We ran r2SCAN+rVV10 and r2SCAN on ZnGaAlTeSe3 (space group #1) and found that its electron Frohlich coupling is 0.412, its electron polaron binding is 13 meV, its electron polaron mass is 0.22 m_e, its hole Frohlich coupling is 0.751, its hole polaron binding is 24 meV and its mean longitudinal polar phonon is 31 meV.